Hf₂In₅ (100) surface [P4/mbm], 10.2 Å slab by GGA-PBEsol → near-Fermi-level density of states (DOS, window half-width ≈ 0.2 eV) 0.733 states/eV per atom
CoNi₂Sn₄ (110) surface [C2/m], 3.8 Å slab by HSE03 → near-Fermi-level density of states (DOS, window half-width ≈ 0.2 eV) 0.395 states/eV per atom, spin polarization near the Fermi level -10.72 %, maximum spin magnetic moment on a single atom 2.027 μB
Mg₅Cu, (101̄0)-oriented film, ~9 Å thick ({11-20} of the parent hexagonal lattice) by r2SCAN meta-GGA → near-Fermi-level density of states (DOS, window half-width ≈ 0.2 eV) 0.386 states/eV per atom
CaRuSn (100) surface [P4/nmm], 11.3 Å slab by r2SCAN meta-GGA → near-Fermi-level density of states (DOS, window half-width ≈ 0.2 eV) 0.541 states/eV per atom
RhAg₂F₈ (100) surface [C2/m], 14.5 Å slab by AM05 → near-Fermi-level density of states (DOS, window half-width ≈ 0.2 eV) 0.766 states/eV per atom, spin polarization near the Fermi level -55.65 %, maximum spin magnetic moment on a single atom 0.951 μB
SrAl₂ (112̄0) surface [P6/mmm], 9.3 Å slab by r2SCAN meta-GGA → near-Fermi-level density of states (DOS, window half-width ≈ 0.2 eV) 0.658 states/eV per atom
TaSi [P213] by r2SCAN meta-GGA → near-Fermi-level density of states (DOS, window half-width ≈ 0.2 eV) 0.287 states/eV per atom
NbPdSi (101̄0) surface [P6̄2m], 9.2 Å slab by DFT-LDA → near-Fermi-level density of states (DOS, window half-width ≈ 0.2 eV) 0.643 states/eV per atom
Ir2Rh [Immm], (001) surface, 4.0 Å film by GGA-PBEsol → near-Fermi-level density of states (DOS, window half-width ≈ 0.2 eV) 1.893 states/eV per atom
Ba9In4 [I4/m], (101) surface, 16.2 Å film by HISS → near-Fermi-level density of states (DOS, window half-width ≈ 0.2 eV) 0.879 states/eV per atom
TaNbAu₂ [Cmm2] by optB88-vdW → near-Fermi-level density of states (DOS, window half-width ≈ 0.2 eV) 0.750 states/eV per atom, average Fermi velocity 4.814 10⁵ m/s
RuPt₈ (110) surface [I4/mmm], 11.7 Å slab by r2SCAN+SOC → near-Fermi-level density of states (DOS, window half-width ≈ 0.2 eV) 1.535 states/eV per atom
Hf₂TiNi (110) surface [P4/mmm], 8.8 Å slab by HSE06 hybrid DFT → near-Fermi-level density of states (DOS, window half-width ≈ 0.2 eV) 0.811 states/eV per atom
TiNi8 [I4/mmm], (101) surface, 12.7 Å film by r2SCAN meta-GGA → near-Fermi-level density of states (DOS, window half-width ≈ 0.2 eV) 0.979 states/eV per atom, spin polarization near the Fermi level -57.02 %, maximum spin magnetic moment on a single atom 0.744 μB
Zr4GaPN2 [P-6m2], (11-20) surface, 6.6 Å film by HSE06 hybrid DFT → near-Fermi-level density of states (DOS, window half-width ≈ 0.2 eV) 0.375 states/eV per atom
RuCoGaGe (110) surface [F4̄3m], 10.4 Å slab by GGA-PBEsol → near-Fermi-level density of states (DOS, window half-width ≈ 0.2 eV) 0.501 states/eV per atom
TiIr5 [Cmmm], (100) surface, 7.6 Å film by HSE06 hybrid DFT → near-Fermi-level density of states (DOS, window half-width ≈ 0.2 eV) 0.786 states/eV per atom
W₂NiP₃ (100) surface [C2/m], 6.1 Å slab by rev-vdW-DF2 → near-Fermi-level density of states (DOS, window half-width ≈ 0.2 eV) 0.803 states/eV per atom
Ti₂RuNi₂Al₅ (101) surface [P4/mmm], 5.7 Å slab by r2SCAN+rVV10 → near-Fermi-level density of states (DOS, window half-width ≈ 0.2 eV) 0.661 states/eV per atom
Ru₅Pt₄ (001) surface [I4/mmm], 5.7 Å slab by DFT-LDA → near-Fermi-level density of states (DOS, window half-width ≈ 0.2 eV) 1.214 states/eV per atom
Ti₃Co₂Cu₃ (101̄0) surface [P6̄2m], 11.2 Å slab by r2SCAN meta-GGA → near-Fermi-level density of states (DOS, window half-width ≈ 0.2 eV) 0.829 states/eV per atom
Ni₂AuIn₂ [P4/mbm] by r2SCAN+rVV10 → near-Fermi-level density of states (DOS, window half-width ≈ 0.2 eV) 0.487 states/eV per atom
Sr₂Pd (100) surface [I4/mcm], 7.4 Å slab by GGA-PBEsol → near-Fermi-level density of states (DOS, window half-width ≈ 0.2 eV) 0.483 states/eV per atom
HfTaS₂Se₂ [C2/m], free-standing 2D crystal, layer number N = 1 by r2SCAN+rVV10+SOC → near-Fermi-level density of states (DOS, window half-width ≈ 0.2 eV) 0.391 states/eV per atom
Heusler TiPd₂Al (110) surface, 10.9 Å slab by HISS → near-Fermi-level density of states (DOS, window half-width ≈ 0.2 eV) 0.471 states/eV per atom
In₄PAs₃ (101̄0) surface [R3̄m], 5.7 Å slab by GGA-PBEsol → near-Fermi-level density of states (DOS, window half-width ≈ 0.2 eV) 0.303 states/eV per atom
NiCu₂Sn₄ (0001) surface [R3̄m], 8.8 Å slab by r2SCAN+rVV10 → near-Fermi-level density of states (DOS, window half-width ≈ 0.2 eV) 0.620 states/eV per atom
CaRh₂GaSi (100) surface [I4mm], 8.2 Å slab by GGA-PBEsol → near-Fermi-level density of states (DOS, window half-width ≈ 0.2 eV) 0.561 states/eV per atom
VTlF₂, (112̄0)-oriented film, ca. 10 Å thick, in the ordered crystal's own setting, outermost Tl sites occupied by Al by r2SCAN meta-GGA (remark: doubtful) → near-Fermi-level density of states (DOS, window half-width ≈ 0.2 eV) 0.169 states/eV per atom, spin polarization near the Fermi level 10.18 %
RhCo₂Ni (100) surface [I4/mmm], 3.6 Å slab by vdW-DF2 → near-Fermi-level density of states (DOS, window half-width ≈ 0.2 eV) 1.225 states/eV per atom, spin polarization near the Fermi level -64.20 %, maximum spin magnetic moment on a single atom 1.898 μB
Hf₂CrB₆ (101̄0) surface [P6/mmm], 4.6 Å slab by HSE06 hybrid DFT → near-Fermi-level density of states (DOS, window half-width ≈ 0.2 eV) 0.245 states/eV per atom, spin polarization near the Fermi level -8.41 %, maximum spin magnetic moment on a single atom 2.347 μB
Zr₃PdAu₂Zn₃ [P6̄2m] by GGA-PBEsol → near-Fermi-level density of states (DOS, window half-width ≈ 0.2 eV) 0.620 states/eV per atom, VRH shear modulus G 43.56 GPa, Hill Young's modulus E_H 117.9 GPa, C11 228.8 GPa, C12 101.6 GPa, C13 126.0 GPa